Simulation summary

With PBEsol on HSE06 geometries, we obtain for a silicon monovacancy next to a substitutional fluorine impurity at the oxygen site in α-quartz SiO2 in P3_221 (charge -2, spin 1/2, about C1 symmetry, nucleus: O with 2 Si at 1.61 to 1.81 Å, part of the defect, 3.88 Å from the atom with the most spin) (remark: HSE06, which gave the structure, may spread the hole too far) a Fermi contact hyperfine coupling a_iso of ¹⁷O of 0.03 MHz, a ¹⁷O dipolar hyperfine coupling T (A∥ = a_iso + 2T) of -0.14 MHz, an eQV_zz/h at the ¹⁷O nucleus of -3.98 MHz and a net spin within the atom's Voronoi cell of 0.000 electrons.
Calculations on N on O's site next to N on O's site in monoclinic HfO2 in P21/c (charge -1, spin 1/2, on the O site with 4 Hf at a mean 2.20 Å and the O site with 4 Hf at a mean 2.20 Å, about Ci symmetry, nucleus: O with 3 Hf at 2.04 to 2.12 Å, 4.29 Å from the atom with the most spin, mean of 2 alike) with DD-PBE0 on HSE06 geometries (remark: this charge is never the stable one) yield a Fermi contact hyperfine coupling a_iso of ¹⁷O of -2.06 MHz, a ¹⁷O dipolar hyperfine coupling T (A∥ = a_iso + 2T) of -0.77 MHz, an eQV_zz/h at the ¹⁷O nucleus of -0.80 MHz and a net spin within the atom's Voronoi cell of 0.004 electrons.